First-principles data

- PbHgSi2P4 (space group I-4): PBEsol formation energy 0.01 eV per atom
- NbSe (space group P4/nmm): HSE06 (remark: doubtful: it includes the strain energy of another functional's geometry) formation energy -0.66 eV per atom
- AgAl (space group Cmmm): r2SCAN formation energy 0.13 eV per atom
- AlCu7 (space group P2/m): RPA@r2SCAN (remark: doubtful: it includes the strain energy of another functional's geometry) formation energy -0.07 eV per atom
- Cr5Rh (space group P4/mmm): r2SCAN (remark: doubtful) formation energy 0.03 eV per atom
- ScTiCu4Ga2 (space group P4/mmm): PBEsol formation energy -0.15 eV per atom
- Cs2GeCl3Br (space group I4mm): LDA formation energy -1.87 eV per atom
- PtC2O4 (space group P2_1/c): MS-PBEl (remark: doubtful: it includes the strain energy of another functional's geometry) formation energy -0.71 eV per atom
- BaHgP (space group P6_3/mmc): PET-OMat-S (machine-learned potential) (remark: doubtful: it relaxed to a cell whose proportions differ from the given one's by over 8%) formation energy -0.56 eV per atom
- Ge3SiC (space group Ima2): PBEsol formation energy 0.54 eV per atom
- KGaTe2 (space group I-42d): TM formation energy -0.67 eV per atom
- MoPt2Se6 (space group C2/m): rev-vdW-DF2 formation energy -0.29 eV per atom
- Ge2PbC2 (space group C2/m): PBEsol formation energy 0.66 eV per atom
- Ti5Mo3C2N2 (space group C2): HSE06 (remark: doubtful: it includes the strain energy of another functional's geometry) formation energy -0.80 eV per atom
- CuAgSn6 (space group R-3): SG4 formation energy -0.02 eV per atom
- Bi2S2Se (space group R3m): LDA formation energy -0.42 eV per atom
- KAlTe2 (space group Immm): r2SCAN+D3(BJ) (remark: doubtful: it includes the strain energy of another functional's geometry) formation energy -0.86 eV per atom
- K3InF6 (space group I4/m): HSE06 formation energy -2.84 eV per atom
- CdZn2S2Se (space group R3m): PBEsol formation energy -0.66 eV per atom
- GaNF (space group C2/m): r2SCAN+rVV10 formation energy -1.06 eV per atom
- MnAu2Sn (space group Fm-3m): AM05 (remark: doubtful: it includes the strain energy of another functional's geometry) formation energy 0.03 eV per atom
- Zr2Li3Ga (space group Fmmm): PBEsol formation energy 0.01 eV per atom
- LiHF2 (space group R-3m): RPA@r2SCAN (remark: doubtful: it includes the strain energy of another functional's geometry) formation energy -2.40 eV per atom; vs experiment: formation enthalpy = -945.3 kJ/mol, or -2.449 eV/atom (298 K)
- 1T-SnSe2 (space group P-3m1): SevenNet-l3i5 (machine-learned potential) (remark: doubtful: it includes the strain energy of another functional's geometry) formation energy -0.33 eV per atom; vs experiment: formation enthalpy = -121.34 kJ/mol